Calculations on TaNiPd4Au4 in Cmmm, No. 65 with r2SCAN yield a bulk elastic modulus of 176 GPa.